Computed values

formula, symmetry, case, method, remark, result, measured
HfSiC₂, "Pmc2₁, No. 26", "(010) surface plane, slab thickness = 18.6 Å", HSE06, -, calculated energy band gap 0.97 eV, -
BaPdNiGa, "R3m, No. 160", "(112̄0) surface plane, slab thickness = 6.4 Å", vdW-DF-cx, -, density of states within about 0.2 eV of the Fermi energy 0.546 states/eV per atom, -
HfVS2Se2, -, sheet, r2SCAN, -, WF 5.99 eV, -
SrZnBiSb, "I4/mmm, No. 139", "(100) surface plane, slab thickness = 9.0 Å", HISS+SOC, -, WF 3.88 eV, -
Z-phase TaCrN, P4/nmm, -, r2SCAN, -, C33 524.9 GPa; C44 144.1 GPa; Poisson's ratio νH in the Hill approximation 0.249; vL (polycrystal) 6.818 km s⁻¹; polycrystalline transverse sound velocity 3.942 km s⁻¹; θD from the mean sound velocity 585.4 K, -
Ag₈Cu, "P3̄1m, No. 162", "(0001) surface plane, slab thickness = 13.9 Å", SevenNet-l3i5 (machine-learned potential), -, surface energy σ 0.66 J m⁻², -
Mg₅Zn₂In, "Fmmm, No. 69", "neutral Zn on the In site, supercell size: 32 atoms, reference: pure elements", r2SCAN, -, formation energy 0.18 eV, -
La3UAs4, Pm-3m, -, r²SCAN+SOC, "doubtful: the cells may be in different spin or electronic states, so their differences needn't come from the stated change", largest on-site spin moment 2.156 μ_B; largest magnitude of the atomic orbital moment μL 3.841 μ_B, -
α-rubidium azide, -, "Cs on the Rb site, substitution level 1/8", PBEsol, -, ΔE_sub -0.02 eV, -
Au₂Cu, "I4/mmm, No. 139", "(001) surface plane, slab thickness = 17.2 Å", HSEsol+SOC, -, calculated energy band gap 0.00 eV, -
Fe₂Co₂Ge, -, "film with its surfaces parallel to the (0001) planes, thickness: approx. 12 Å, indexing: ordered cell", r2SCAN, -, density of states within about 0.2 eV of the Fermi energy 0.429 states/eV per atom; spin polarization near the Fermi level -16.42 %; largest on-site spin moment 3.163 μ_B, -
Cs2InBiI6, R-3, -, r²SCAN+D3(BJ), -, hole effective mass (harmonic mean over directions) 0.080 m_e, -
Mg2ZrSnO6, R3, -, DD-RSH-CAM, -, calculated largest gap near EF 7.116 eV; calculated HOMO-LUMO energy gap ΔEHL 7.116 eV, -
Zr₄RhGa, "I422, No. 97", "neutral O interstitial, 24-site supercell", r²SCAN+D3(BJ), -, density of states within about 0.4 eV of the Fermi energy 0.930 states/eV per atom, -
η-AuSn₄, "Ccce, No. 68", "(010) surface plane, slab thickness = 5.9 Å", r2SCAN, -, WF 3.79 eV, -
RuPdAs, "F4̄3m, No. 216", "(110) surface plane, slab thickness = 12.1 Å", GAM, doubtful: it includes the strain energy of another functional's geometry, surface energy σ 0.97 J m⁻², -
Au₈CdInSb₆, "Immm, No. 71", -, r2SCAN, -, heat of formation -0.06 eV per atom, -
HfTa₂AlC₂, "P6₃/mmc, No. 194", "N on the C site, substitution level 1/16", PET-OMAD-S (machine-learned potential), -, ΔE_sub -1.45 eV, -
CuSn₂GaO₄, "C2/m, No. 12", "(100) surface plane, slab thickness = 11.3 Å", r2SCAN, -, calculated Eg^dir 1.551 eV, -
CdZn3Te4, R3m, "neutral Cu interstitial, 32-atom cell, from the pure elements", PBEsol, -, formation energy 1.89 eV, -
CaTi₂WO₈, "C2/m, No. 12", -, HSE06, -, heat of formation -2.82 eV per atom, -
AuGeAs₂, "I4̄2d, No. 122", "Ag on the Au site, substitution level 1/8", HSE06, -, density of states within about 0.4 eV of the Fermi energy 0.356 states/eV per atom, -
YSc₂Ni₃, "P4/mmm, No. 123", -, PET-OMat-S (machine-learned potential), without LO-TO splitting, top zone-centre optical mode 247 cm⁻¹, -
Ga₄Al₄ON₇, "Cm, No. 8", near configuration, r2SCAN, doubtful, defect–defect interaction energy (negative if attractive) 0.371 eV, -
ordered CdS₀.₄Se₀.₆, "Cm, No. 8", -, BLYP+D3, doubtful: it includes the strain energy of another functional's geometry, heat of formation -0.80 eV per atom, -
Ca₃ZnAl₃Ge₂, "P31m, No. 157", "As on the Ge site, substitution level 1/6", r²SCAN+SOC, -, density of states within about 0.4 eV of the Fermi energy 0.306 states/eV per atom, -
ordered Hf₂.₅Zr₀.₅VN₄, "P4mm, No. 99", -, MGGAC, -, density of states within about 0.4 eV of the Fermi energy 0.478 states/eV per atom, -
La₂Rh₄InSn₃, "P4̄m2, No. 115", "neutral Rh vacancy (site 3 of 3), supercell size: 30 atoms, reference: pure elements", rev-vdW-DF2, doubtful: it includes the strain energy of another functional's geometry, formation energy 0.55 eV, -
LaRh₄Sn₆, "I4̄2m, No. 121", -, BLYP, doubtful: it includes the strain energy of another functional's geometry, heat of formation -0.36 eV per atom, -
VW₈Mo₄, "R3̄m, No. 166", "(101̄1) surface plane, slab thickness = 7.6 Å", r2SCAN, -, density of states within about 0.2 eV of the Fermi energy 0.815 states/eV per atom, -
Cu3N, Pm-3m, "Cr substituting for Cu, 1 in 24", HSE06, -, calculated largest gap near EF 0.508 eV; calculated HOMO-LUMO energy gap ΔEHL 0.508 eV; net spin magnetisation per cell 5 μ_B; largest on-site spin moment 3.475 μ_B, undoped Cu3N (Pm-3m): band gap = 1.75 eV
Mg2OS, Pmmn, "neutral Mg interstitial, 32-atom cell", r2SCAN, -, greatest distance moved by any host atom 1.721 Å, -